At the PBEsol level, titanium niobium tungsten nitride (TiNbWN₃) [Cm] shows a lowest zone-center optical phonon frequency (negative if imaginary) of 214.8 cm^-1. According to r2SCAN+rVV10, BrFGe [Pmn2₁] has a lowest zone-center optical phonon frequency (negative if imaginary) of 38.47 cm^-1. At the r2SCAN level, BaHN [Pnma] shows a lowest zone-center optical phonon frequency (negative if imaginary) of 41.34 cm^-1, a direction-averaged optical dielectric constant of 4.409 and a directionally averaged long-wavelength refractive index of 2.100. According to PBEsol, barium zirconium selenide [Cmmm] has a lowest zone-center optical phonon frequency (negative if imaginary) of -39.82 cm^-1. According to r2SCAN, Al₃Rh₂ intermetallic [P3̄m1] has a lowest zone-center optical phonon frequency (negative if imaginary) of 170.8 cm^-1. According to HSE12, Rb4Li2BiSb [Amm2] (+3% uniaxial strain along [001], other dimensions held) has a lowest zone-center optical phonon frequency (negative if imaginary) of 40.60 cm^-1. At the PBEsol level, lanthanum platinum palladium phosphide (La₂PtPdP₂) [P6̄m2] (under biaxial strain of +1% in the (0001) plane) shows a lowest zone-center optical phonon frequency (negative if imaginary) of 52.37 cm^-1. According to r2SCAN, B₂O₆SiSr [R3̄] has a lowest zone-center optical phonon frequency (negative if imaginary) of 140.2 cm^-1.